{"compound": "Sc5IrIn4", "space_group": "P4/mmm", "method": "DFT (PBEsol)", "average DOS within approximately ±0.2 eV of the Fermi level [states/eV per atom]": 0.835}
{"compound": "U2Fe3Al", "space_group": "P63/mmc", "method": "OFR2", "remark": "doubtful: it includes the strain energy of another functional's geometry", "E_f [eV per atom]": -0.15}
{"compound": "Ni2Pd2Cu", "space_group": "Cmcm", "method": "hybrid DFT (HSE06)", "remark": "doubtful: the cell isn't fully relaxed", "net magnetization [Bohr magnetons per atom]": 0.40}
{"compound": "Ga5Al2P3Sb4", "space_group": "R3m", "method": "DFT (r2SCAN)", "average volume per atom [Å^3/atom]": 25.1}
{"compound": "Mg4Pd3Zn", "space_group": "R-3m", "method": "LAK", "remark": "doubtful: it includes the strain energy of another functional's geometry", "E_f [eV per atom]": -0.50}
{"compound": "HfMn3Zn8", "space_group": "P3m1", "method": "MS1", "calculated E_gap [eV]": 0.00}
{"compound": "Sc3Co4Si4", "space_group": "Immm", "method": "GAM", "calculated E_gap [eV]": 0.00}
{"compound": "Sr3IrO6", "space_group": "Fm-3m", "system": "lattice fixed to that of Ba3IrO6", "method": "DFT (PBEsol)", "average DOS within approximately ±0.2 eV of the Fermi level [states/eV per atom]": 0.365, "DOS spin polarization near E_F [%]": 26.51, "maximum atom-resolved spin moment [Bohr magnetons]": 1.386}